| formula | symmetry | method | bulk modulus B [GPa] |
|---|---|---|---|
| Ca4CdSe5 | R3m | r²SCAN+rVV10 | 38 |
| Ni2NbSb | Fm-3m | r2SCAN | 185 |
| Pt4Ag5 | I4/mmm | r2SCAN | 166 |
| La3Si2O | P-1 | r²SCAN+rVV10 | 50 |